Simulation summary

Crystal; Symmetry; Functional; Largest equal-time local moment along one axis in DMFT [Bohr magnetons]; Largest long-lived local moment along one axis in paramagnetic DMFT [Bohr magnetons]; Eg (DMFT, paramagnetic) [eV]
defect chalcopyrite cobalt thiogallate; -; PBEsol+DMFT at 600 K, paramagnetic; 2.83; 2.8; 2.6
MgCoO2; P21/m; PBEsol+DMFT at 600 K, paramagnetic; 2.90; 2.9; 4.0
Ag2FeCl4; I-42m; PBEsol+DMFT at 600 K, paramagnetic; 3.89; 3.9; 1.9
layered lithium iron(III) oxide; -; PBEsol+DMFT at 600 K, paramagnetic; 4.74; 4.7; 4.3